DFT results

Crystal	Method	Result
B-doped Co Σ5(310) grain boundary	our DFT code (PBE)	energy of segregation -1.50 eV per solute; embrittlement potency -0.600 eV per solute; segregation energy for the most loosely bound solute -1.50 eV; GB excess volume 0.374 Å
V Σ3(111) with Ni	our DFT code (PBE)	energy of segregation -0.341 eV per solute; embrittlement potency -0.087 eV per solute; segregation energy for the most loosely bound solute -0.341 eV; GB excess volume 0.510 Å
C-doped V Σ5(210) grain boundary	PBE	energy of segregation -1.34 eV per solute; embrittlement potency -1.01 eV per solute; segregation energy for the most loosely bound solute -1.34 eV; GB excess volume 0.299 Å
Ni Σ5(310) with B and Zr	VASP (PBEsol)	energy of segregation -1.62 eV per solute; embrittlement potency -0.595 eV per solute